DFT results

[optB88-vdW] Cu2AuLa (Cmcm): electronic DOS in a window of about ±0.2 eV centered on the Fermi energy = 0.535 states/eV per atom
[OFR2] MoTiHf4 (Amm2), at 8 GPa: electronic DOS in a window of about ±0.2 eV centered on the Fermi energy = 1.153 states/eV per atom
[PBEsol] α-Ta2C, -3% biaxial strain in the (10-10) plane: electronic DOS in a window of about ±0.2 eV centered on the Fermi energy = 0.255 states/eV per atom, energy difference ΔE with respect to the unstrained lattice = 44.08 meV per atom, average of the two in-plane principal stresses (tension taken as positive) = -17.62 GPa
[BEEF-vdW] CoTaScSi2 (C2/m): electronic DOS in a window of about ±0.2 eV centered on the Fermi energy = 0.668 states/eV per atom
[r2SCAN] TaVSiC3 (P3m1): electronic DOS in a window of about ±0.2 eV centered on the Fermi energy = 0.432 states/eV per atom
[LDA] Ta4HfN4 (I4/m), on the lattice of HfZr4N4: electronic DOS in a window of about ±0.2 eV centered on the Fermi energy = 0.533 states/eV per atom
[HISS+SOC] Pt3OsY2Si4 (P-4m2), +2.4% biaxial strain in the (001) plane: electronic DOS in a window of about ±0.2 eV centered on the Fermi energy = 0.225 states/eV per atom
[r2SCAN+rVV10] Al3Pd2RhY2La (Amm2), +3% uniaxial strain along [001]: electronic DOS in a window of about ±0.2 eV centered on the Fermi energy = 0.642 states/eV per atom
[HISS] ordered Ta0.5Nb0.5W0.5Mo0.5 (F-43m), +2.25% uniaxial strain along [001]: electronic DOS in a window of about ±0.2 eV centered on the Fermi energy = 0.626 states/eV per atom, average band velocity magnitude at E_F = 7.571 10⁵ m/s, energy difference ΔE with respect to the unstrained lattice = 3.977 meV per atom, axial stress under uniaxial loading (tensile positive) = 4.559 GPa
[PBEsol] SmLiS2 (R-3m): electronic DOS in a window of about ±0.2 eV centered on the Fermi energy = 2.211 states/eV per atom, average band velocity magnitude at E_F = 0.550 10⁵ m/s, spin polarization near the Fermi level = 100 %, VRH shear modulus G = 24.56 GPa, aggregate Young's modulus Y (VRH) = 62.56 GPa, elastic stiffness c11 = 93.43 GPa
[AM05] MnPdO2 (R-3m): electronic DOS in a window of about ±0.2 eV centered on the Fermi energy = 0.544 states/eV per atom, average band velocity magnitude at E_F = 2.473 10⁵ m/s, spin polarization near the Fermi level = 15.39 %, maximum local spin moment = 3.060 μB
[HSE06] Bi2AsS (R-3m): electronic DOS in a window of about ±0.2 eV centered on the Fermi energy = 0.426 states/eV per atom, average band velocity magnitude at E_F = 9.248 10⁵ m/s